DFT results

A (110)-oriented surface of Fe2Ge (iron germanide) (space group I4/mmm, No. 139) (thickness t = 10.8 Å) was studied in HISS (remark: doubtful: the cells may be in different spin or electronic states, so their differences needn't come from the stated change), where its DOS near EF (about ±0.2 eV) equals 0.209 states/eV per atom, its spin polarization around the Fermi energy equals 10.18 % and its largest local magnetic moment (spin contribution) equals 3.226 μ_B.
Within HSE06, Lu2Au2In (space group P4/mbm) (remark: doubtful) is found to have a DOS near EF (about ±0.2 eV) of 0.464 states/eV per atom.
Within r²SCAN+SOC, a (10-10)-oriented surface of Ba-Sr compound BaSr (space group P-3m1, No. 164) (thickness t = 14.7 Å) is found to have a DOS near EF (about ±0.2 eV) of 1.707 states/eV per atom.
Within optB86b-vdW, the (10-10) surface of Y2Pd6Sb3 (space group P-62m) (13.1 Å film) is found to have a DOS near EF (about ±0.2 eV) of 0.490 states/eV per atom.
Within rev-vdW-DF2, an ultrathin sheet of Mo3TaS4Se4 (space group Pm, No. 6) (1 layer thick) is found to have a DOS near EF (about ±0.2 eV) of 0.300 states/eV per atom.
The (101) surface of Zr6C2N (space group P42/mnm) (9.5 Å film) was studied in BEEF-vdW, where its DOS near EF (about ±0.2 eV) equals 0.776 states/eV per atom.
MgMnPd6 (space group I4mm) was studied in PBEsol, where its DOS near EF (about ±0.2 eV) equals 0.955 states/eV per atom, its spin polarization around the Fermi energy equals 3.66 %, its G_Hill equals 58.71 GPa, its Young's modulus (Voigt–Reuss–Hill average) equals 157.4 GPa, its single-crystal elastic constant C11 equals 208.1 GPa and its single-crystal elastic constant C12 equals 147.1 GPa.
Within PBEsol, a thin film exposing the (001) face of Sr-Rh-Zn compound Sr3Rh4Zn2 (approximately 8 Å thick, indexed in the ordered unit cell, with Pt on the outermost Rh sites) (remark: doubtful) is found to have a DOS near EF (about ±0.2 eV) of 0.734 states/eV per atom.